Task: estimate the PBEsol on rescaled r2SCAN geometries result for a free-standing (001) slab, 1.07 nm thick, of titanium silicide TiSi2 (Fddd, no. 70) (a < b < c, 5 atomic layers thick, ordered H adlayer on the top surface at 5.1 atoms/nm²) (remark: not checked against measurements).
Answer: hydrogen adsorption energy ΔE_ads per adatom (referenced to ½ H2, negative if favorable, without zero-point correction) -0.25 eV

Q: What does RPBE on rescaled r2SCAN geometries give for a free-standing 1.18 nm thick (111) film of Al3Sc (Pm-3m) (5 atomic layers, with 3.5 H atoms/nm² adsorbed in an ordered layer on the top face) (remark: not checked against measurements)?
A: The hydrogen adsorption energy ΔE_ads per adatom (referenced to ½ H2, negative if favorable, without zero-point correction) is -0.23 eV.